First-principles data

With PBEsol, we obtain for HfZr3Pd2 (P4mm) (P = 4 GPa) (remark: without LO-TO splitting) a maximum zone-center phonon frequency (no LO-TO splitting) of 234 cm-1.
Calculations on TaNi2Si2 (I4/mmm) with PET-OMat-S (machine-learned potential) (remark: without LO-TO splitting) yield a maximum zone-center phonon frequency (no LO-TO splitting) of 544 cm-1.